DFT results

With r2SCAN, we obtain for interstitial Zr in a-SiCN:H with 39 at.% H (charge 0, mean over cells' lowest sites) (remark: not checked against measurements; the glass is a bond-switching model) a solution energy relative to bulk Zr of 0.08 eV and a solution energy relative to a free zirconium atom of -5.58 eV.
With optB86b-vdW on r2SCAN geometries, we obtain for Pt on O's site in IrO2 [P42/mnm] (rich limits set by the pure elements or spontaneous vacancies, ignoring other compounds) (remark: not checked against measurements) a defect formation energy of dissolved Pt, Ir-rich chemical potentials, bulk Pt reference of 5.33 eV and a defect formation energy of dissolved Pt, O-rich chemical potentials, bulk Pt reference of 6.74 eV.
Calculations on Nb-site Cr in NbN [P-6m2] with RPBE on r2SCAN geometries (remark: not checked against measurements) yield a Cr impurity formation energy, referenced to bulk Cr and bulk Nb of 1.81 eV.
Calculations on Sc on a lattice site in Rh [Fm-3m] with r2SCAN (remark: not checked against measurements) yield a solution energy of Sc relative to bulk Sc of -2.31 eV.
Calculations on an Ti atom inserted into amorphous Si3N4 (charge 0, mean over cells' lowest sites) with r2SCAN+rVV10 on r2SCAN geometries (remark: not checked against measurements; a learned potential made the glass; the guest binds to a flaw of the glass in some cells; the glass settled further in some cells) yield a solution energy relative to bulk Ti of -0.34 eV and a solution energy relative to a free titanium atom of -5.22 eV.
Calculations on a S interstitial defect in TaN [P-6m2] (most stable site, S takes a site of N and pushes that atom out, S next to 6 Ta and 4 N, host N displaced off the lattice sites, S taken from H2S with release of H2) with r2SCAN (remark: not checked against measurements; the small cell strains the interstitial, raising its energy) yield an energy of solution ΔE_sol (ZPE not included) of 6.97 eV and a solution energy E_sol including zero-point energy of 6.92 eV.
Calculations on Li on Al's site in OsAl [Pm-3m] with RPBE on r2SCAN geometries (remark: not checked against measurements) yield a Li impurity formation energy, referenced to bulk Li and bulk Al of 2.14 eV.
Calculations on an interstitial Sn atom in a-SiO2 with an OH:Si ratio of 1:6 (charge 0, mean over cells' lowest sites) with PBEsol on r2SCAN geometries (remark: not checked against measurements; the glass is a bond-switching model) yield a solution energy relative to bulk Sn of 1.29 eV and a solution energy relative to a free tin atom of -2.27 eV.